When the neutral Hf vacancy (V_Hf) in HfPd2Si2 (I4/mmm) (25-atom cell) is calculated with r²SCAN, the density of electronic states g(E) within roughly 0.4 eV on either side of the Fermi level is 0.495 states/eV per atom.